Computed values

crystal & space group & case & functional & remark & result \\
\hline
HfSi2 & Cmcm & free-standing 0.92 nm diameter [001] nanowire, 15 atoms per repeat, as Hf5Si10, 300 K, current along the wire & DFT-r2SCAN & not checked against measurements; partly reconstructed from the ideal cut; magnetic here, unlike the bulk, perhaps spuriously; very sensitive to the Fermi level & ballistic quantum conductance at ΔE$_{F}$ = -0.2 eV 3.27 G₀; ballistic quantum conductance at ΔE$_{F}$ = -0.1 eV 2.85 G₀; ballistic quantum conductance at ΔE$_{F}$ = +0.1 eV 2.37 G₀; ballistic quantum conductance at ΔE$_{F}$ = +0.2 eV 2.79 G₀ \\
clean bixbyite In$_{2}$O$_{3}$(111) surface & - & surface In atom (bonded to 5 O, and to Cl of the adsorbate; 1.3 Å below the adsorbate-free surface's top heavy atom) beside reacted TaCl5 (split into Cl4Ta (on In and O) and Cl (on In)), adsorbed at a surface density of 0.56 × 10¹⁴ per cm² & r2SCAN ΔSCF on r2SCAN+rVV10 geometries & its lab check passed, but had no case like this; other products may be lower & In 3d5/2 BE shift from the substrate signal 0.53 eV; In 3d5/2 initial-state shift vs. the substrate line 0.51 eV; In 3d5/2 XPS shift due to final-state effects, measured from the substrate's own peak 0.02 eV \\